elementary step Ta(NH)I2* → Ta(NH)I* + I* on the N-terminated (10-11) surface of ε-phase TaN by harmonic transition-state theory on optB88-vdW//rev-vdW-DF2 (remark: the same calculation in rev-vdW-DF2 missed its lab check on barriers) -> log10(k1/s⁻¹), forward step, T = 200 °C 9.3, log10(k1/s⁻¹), forward step, T = 300 °C 9.8, log10(k1/s⁻¹), forward step, T = 400 °C 10.2, log10 of the reverse reaction rate per site in s⁻¹ at unit coverages and 300 °C 9.1
aqueous [Zn(C8H4O4)(H2O)5] complex, octahedral, singlet, ligand bound by 1 carboxyl O; ligand, in any protonation state: phthalate by B3LYP-D4/C-PCM with no outer waters -> O–H distance for the bond involving the most positive hydrogen atom 0.971 angstrom, zero-point energy 603.9 kJ mol⁻¹, number of atoms coordinated to Zn 6
Al-site Cu at the coincidence interface of Al3Sc(111) on O-terminated α-quartz SiO2(0001), substituting for Al 0.9 Å from the interface plane, one solute atom per 0.87 nm², matched at 3:4 surface cells, rotated by 30°, SiO2 strained by 1.7% and 1.7% by r²SCAN (remark: not checked against measurements; an idealized interface, with no sites tried inside the SiO2; the partner has distorted; a lower structure may exist) -> solute segregation energy, referenced to a substitutional site in bulk Al3Sc (negative values favour segregation) -0.14 eV
Al0.67Sc0.33N (wurtzite), Y content 2.08% of cation sites, stress-free, one quasi-random Al31Sc16YN48 cell by r²SCAN -> clamped static relative permittivity perpendicular to the c axis 9.63, static dielectric tensor component ε33 at fixed strain 13.09
CCHCHCHC(C)CHC on the (10-11) surface of ruthenium by rev-vdW-DF2 -> net atoms-in-molecules (AIM) charge of the adsorbate -1.80 e, work function shift on adsorption at 1 adsorbate per 0.93 nm² -0.75 eV, highest adsorbate normal-mode frequency (harmonic approximation) 3049 cm⁻¹
Al1 N1, N-on-Al antisite defect, net spin 0 μB at charge 0 and 1 μB at charge -1, in a metastable form at charge -1 by HSE (remark: a lower electronic state was found; such values missed their lab check) -> relaxation energy in charge state 0, from the equilibrium geometry of charge state -1 1.33 eV, Huang–Rhys factor S for relaxation in charge state 0 from the geometry of charge state -1 19, energy of the effective phonon mode at charge 0, 1D configuration coordinate for the 0/-1 transition 66 meV, relaxation energy in charge state -1, from the equilibrium geometry of charge state 0 2.44 eV, Huang–Rhys factor S for relaxation in charge state -1 from the geometry of charge state 0 58, energy of the effective phonon mode at charge -1, 1D configuration coordinate for the 0/-1 transition 40 meV
thermal ALD of Rh on Rh(111) from Rh(CH2CHCHCH2)Cp, then O2, doses: 10 Pa for 2 s then 100 Pa for 10 s, with 5 s purges by a mean-field microkinetic model on r2SCAN+rVV10//rev-vdW-DF2 (worse than guessing on published processes) (remark: this model missed its lab check; the precursor already loosens a ligand as it lands; the model has no sink for the precursor's carbon, so any that stays limits growth; the slab's lower magnetic state isn't used; self-limited growth, with solid C favoured) -> net Rh growth per cycle at 200 °C 2.9 atoms/nm²
monoclinic HfO2 (P21/c), C on O's site next to interstitial F, charge 0, spin 1/2, on the O site with 3 Hf at a mean 2.08 Å, about C1 symmetry, nucleus: O with 3 Hf at 2.02 to 2.11 Å, 2.69 Å from the atom with the most spin by PBEsol on HSE06 geometries (remark: a lower, rearranged state exists) -> isotropic hyperfine parameter a for ¹⁷O -7.73 MHz, uniaxial hyperfine constant b of the oxygen-17 nucleus (A∥ = a + 2b) -2.96 MHz, eQV_zz/h at the ¹⁷O nucleus 1.01 MHz, spin-up minus spin-down electron count in the atom's Voronoi cell 0.019 electrons